DFT results

In the lab, KI (Fm-3m) shows an ionisation energy of 7.3 eV (photoemission threshold). When B2 KI(1 1 0) (12.3 Å thick layer) is calculated with HSEsol, the ionization potential is 5.77 eV.

When a sheet of rhombohedral Bi2Se3 (R-3m) (1 layer) is calculated with DFT-LDA, the ionization potential is 6.14 eV.

When ordered In0.5Ga0.5Sb(11-20) (P3m1, trigonal) (11.1 Å thick layer) is calculated with GGA-PBE, the ionization potential is 4.62 eV.

When ordered Sn0.25Ge0.75(11-20) (R3m, rhombohedral) (slab thickness 6.4 Å, H-passivated) is calculated with r2SCAN+D3(BJ)-ATM, the ionization potential is 4.81 eV.